{"formula": "amorphous Al2O3 with 7.2 OH per 100 Å² of surface", "case": "CF3COOH adsorbed, 1.11 nm² of surface per supercell", "xc": "transition-state theory on r²SCAN+rVV10", "remark": "not checked against measurements; one patch of a glass that a learned potential made; the slab has a lower form", "Arrhenius E_des for intact molecular desorption at 250 °C [eV]": 1.38, "log10 of the attempt frequency for molecular desorption in s⁻¹ at 250 °C": 18.3, "lg(k_des/s⁻¹), molecular desorption, T = 150 °C": 1.9, "lg(k_des/s⁻¹), molecular desorption, T = 250 °C": 5.0, "lg(k_des/s⁻¹), molecular desorption, T = 350 °C": 7.1, "lg(k_des/s⁻¹), molecular desorption, T = 450 °C": 8.6}
{"formula": "bare TiN(100) slab", "case": "MoO2Cl2 adsorbed on a full inhibitor layer of 3-hexyne (bound by hexyne → C6H9* + ½ H2; 2.8 per nm²), less one molecule per cell,, 1.78 nm² of surface per supercell", "xc": "transition-state theory on rev-vdW-DF2//r²SCAN+rVV10", "remark": "not checked against measurements; its electronic state is in doubt; with estimated vibrations", "Arrhenius E_des for intact molecular desorption at 400 °C [eV]": 3.48, "lg(k_des/s⁻¹), molecular desorption, T = 250 °C": -14.4, "lg(k_des/s⁻¹), molecular desorption, T = 400 °C": -6.9, "lg(k_des/s⁻¹), molecular desorption, T = 550 °C": -2.2}